Within DFT-r2SCAN, an O_i center in 4H-SiC is found to have a shortest O–C separation, defect charge 0 of 1.41 Å and a shortest O–Si separation, defect charge -2 of 1.77 Å.